Computed values

| Formula | Method | Remark | Result |
|---|---|---|---|
| Fm-3m CsF(100) on P-421m BaSe3(100) | r²SCAN+rVV10 | - | interfacial work of separation 0.163 J/m2; closest atomic contact across the interface 3.18 Å; interface dipole potential step ΔV -0.159 eV |
| F-43m GaP(100) on P4/nmm TmOI(001) | r²SCAN+rVV10 with HSE06 band edges | 4f levels left out | valence band lineup (GaP measured from TmOI) 1.78 eV; conduction band lineup (GaP measured from TmOI) -0.0197 eV |
| P-3m1 ZrS2(0001) on P63/mmc MoTe2(0001) | r²SCAN+rVV10 with HSE06 band edges | - | valence band lineup (ZrS2 measured from MoTe2) -0.760 eV; conduction band lineup (ZrS2 measured from MoTe2) -0.297 eV |
| IrW on amorphous SiO2 | r²SCAN with HSE06 band edges | a learned potential made the glass; doubtful | Schottky barrier height for holes 4.88 eV |
| LaPt2(100)/HfN(100) stack | r²SCAN+rVV10 | - | interfacial work of separation 2.18 J/m2; closest atomic contact across the interface 2.25 Å; V_CPD 1.87 eV |
| KNdTe2(10-14)/BaCl2(100) heterojunction | r²SCAN+rVV10 with HSE06 band edges | 4f levels left out | valence band lineup (KNdTe2 measured from BaCl2) 3.01 eV; conduction band lineup (KNdTe2 measured from BaCl2) -1.66 eV |
| Fm-3m Ag(111) on R-3c LaAlO3(11-20) | r²SCAN+rVV10 with HSE06 band edges | this method failed a lab check: a barrier's change between two metals on one substrate | Schottky barrier height for electrons 1.52 eV; Schottky barrier height for holes 3.72 eV |
| NiFe2O4(011) [spinel (111)]/Ba3P2O8(0001) heterojunction | r²SCAN+rVV10 with HSE06 band edges | - | conduction band lineup (NiFe2O4 measured from Ba3P2O8) -5.26 eV |
| CuAlS2(101)/orthorhombic BaTiO3(010) stack | r²SCAN+rVV10 | - | interfacial work of separation 1.44 J/m2; closest atomic contact across the interface 1.77 Å; interface dipole potential step ΔV 2.09 eV |
| vertical ZrNBr/TiNBr heterostructure of monolayers | r²SCAN+rVV10 with HSE06 band edges | - | conduction band lineup (ZrNBr measured from TiNBr) 0.943 eV |
| vertical BN/MoSi2N4 heterostructure of monolayers | r²SCAN+rVV10 with HSE06 band edges | - | conduction band lineup (BN measured from MoSi2N4) 2.52 eV |
| monoclinic HfO2(11-1) covered by TmIn3(100) | r²SCAN+rVV10 with HSE06 band edges | this method failed a lab check: a barrier's change between two metals on one substrate; 4f levels left out | Schottky barrier height for electrons 1.35 eV; Schottky barrier height for holes 4.32 eV |